Calculated properties

With r2SCAN meta-GGA, we obtain for a Sb_{Si} center in Ag2SrSiTe4 (I222) (1 in every 4 substituted) a substitutional energy of 1.11 eV.